- rhombohedral Zr3Si3N8 (R3), C_N defect (next to 3 Zr), 1 in 16: r²SCAN substitution energy 4.49 eV
- Mg2LaPd (Cmcm): r²SCAN volume per atom 23.8 Å3/atom
- (11-20)-oriented hexagonal KCuSe surface (P63/mmc), 6.2 Å film: HSE12s computed VBM–CBM gap 2.69 eV
- vanadium aluminum carbide MAX phase (P63/mmc), As_Al defect, 1 in 8: GGA-PBEsol N(E) within ~0.4 eV of E_F 0.567 states/eV per atom
- (010)-oriented orthorhombic InGaPAs surface (Pmm2), 14.2 Å film: HISS (remark: doubtful: it includes the strain energy of another functional's geometry) specific surface energy 0.73 J/m²
- (010)-oriented orthorhombic Sr3Cu2O5 surface (Immm), 3.9 Å film: GAM conduction band minimum below the vacuum level 3.62 eV
- tetragonal GaB4As4Sb (I-4): HSE formation energy per atom -0.02 eV/atom
- In6AlGaPtO8 (F-43m): SevenNet-l3i5 (machine-learned potential) incompressibility 120 GPa
- trigonal MgCd3Zn2Se6 (P3m1), V_Se^0 defect (site 3 of 6), 48-atom cell, from the pure elements: HSE formation energy E_f 3.05 eV
- tetragonal FeAlGe (I4mm), Sb_Ge defect, 1 in 9: LDA (remark: doubtful: it includes the strain energy of another functional's geometry) substitution energy 1.63 eV
- (11-20)-oriented rhombohedral Ga5N2PAs2 surface (R3m), 7.3 Å film: HSE computed VBM–CBM gap 1.67 eV
- tetragonal FeRhPd (P4/nmm): BLYP computed VBM–CBM gap 0.00 eV
- PuRu2Si2 (I4/mmm), (100) surface, 4.1 Å film: GGA-PBEsol N(E) within ~0.2 eV of E_F 2.190 states/eV per atom, degree of spin polarisation around E_F 64.47 %
- (110)-oriented cubic ZrPtPdIn surface (F-43m), 4.6 Å film: HSE12+SOC (remark: doubtful: it includes the strain energy of another functional's geometry) specific surface energy 1.42 J/m²
- orthorhombic In2AlP3 (C2221), V_Al^0 defect, 24-atom cell: HSE computed maximum bandgap in the neighbourhood of the Fermi energy 1.679 eV, computed HOMO-LUMO gap 0.000 eV
- monoclinic TiHf2PtSe8 (P2/m): LDA (remark: doubtful: it includes the strain energy of another functional's geometry) TiPt3Se8–TiHf3Se8 mixing energy (P2/m endmembers as reference) 29.51 meV/atom
- orthorhombic CuAlSeTe (I212121): GGA-PBEsol Hill-averaged shear modulus G_H 26.71 GPa, VRH-averaged elastic modulus E 70.35 GPa, VRH Poisson's ratio 0.317, polycrystalline P-wave velocity 4.410 km s⁻¹, S-wave velocity of the polycrystalline material 2.283 km s⁻¹, θ_D from elastic constants 263.6 K
- monoclinic Hf2Ti3Ge4 (P21/c): r2SCAN+SOC N(E) within ~0.4 eV of E_F 0.574 states/eV per atom
- monoclinic CaCrMoO6 (Cm): r²SCAN volume per atom 14.6 Å3/atom
- La4GeAs2 (I-42d), Bi substituting for Ge, 1 in 4: GGA-PBEsol substitution energy -0.06 eV
- monoclinic Co5Ni2Al7 (C2/m), Ni_Al^0 defect (next to 6 Al, 6 Co and 2 Ni), 28-atom cell: r²SCAN (remark: doubtful: a label or description may not fit the structure that was computed) mean outward relaxation of the nearest neighbours around the defect -0.015 Å
- BeZnTe2 (Pna21), (010) surface, 4.1 Å film: HSE avg. NN distance r_NN 2.410 Å, film thickness (nucleus to nucleus) 2.682 Å, separation of the closest pair of atoms 2.351 Å
- tetragonal Y2MnSe4 (I41/amd), I_Se defect, 1 in 16: GGA-PBEsol (remark: doubtful: the moment doesn't fit the electron count, so bands are partly filled on this k-mesh) M_tot per cell 19.16 μB, maximum atom-resolved spin moment 4.219 μB
- CaO3, (010) film, about 9 Å thick, with S for the outermost O: HSE12s ionization energy 7.05 eV
- Cs2LiIrBr6 (P-3m1), (11-20) surface, 11.2 Å film: HISS (remark: doubtful: it includes the strain energy of another functional's geometry) specific surface energy 0.15 J/m²
- orthorhombic W6Nb3Mo3Pt4 (Fmm2): GGA-PBEsol N(E) within ~0.4 eV of E_F 0.919 states/eV per atom
- LaFeSi3 (I4mm), (100) surface, 4.1 Å film: PBEsol+SOC vacuum work function 3.91 eV
- trigonal ordered In0.5Ga0.5Se (P3m1), Bi_Se defect (site 4 of 4), 1 in 16: r2SCAN+D3(BJ) a 3.873 Å, length of lattice vector c 16.82 Å, avg. dopant–NN distance (3 neighbors) 2.904 Å, atomic volume change ΔΩ/Ω_0 1.461 %
- Hf2RhAu3 (P4mm), Zr substituting for Hf (next to 6 Au and 4 Rh), 1 in 8: MS1 N(E) within ~0.4 eV of E_F 0.419 states/eV per atom
- orthorhombic Y2Se2Te (Immm), I_Te defect, 1 in 7: r2SCAN+D3(BJ)-ATM substitution energy 0.25 eV
- (11-20)-oriented rhombohedral CaMgAu2 surface (R-3m), 4.7 Å film: HSEsol vacuum work function 3.04 eV
- orthorhombic Co2Te2ClBr (Pmm2), Te_Co^0 defect (next to 2 Br and 4 Te), 24-atom cell: LDA (remark: doubtful) N(E) within ~0.4 eV of E_F 0.742 states/eV per atom, M_tot per cell 0.002 μB